When ScTaO3S (space group #129) is calculated with r2SCAN+rVV10, the average volume per atom is 11.6 Å3/atom. We ran r²SCAN on Cr3In (space group #71) and found that its average volume per atom is 16.0 Å3/atom. We ran r2SCAN+U on Co7TaO12 (space group #146) and found that its average volume per atom is 9.9 Å3/atom. We ran r²SCAN on LaMn2P4 (space group #139) and found that its density ρ is 5.08 g/cc, its energy relative to competing phases is 172 meV per atom, its cohesive energy of the solid is 4.12 eV/atom and its density of states at the Fermi energy is 0.36 per eV per atom.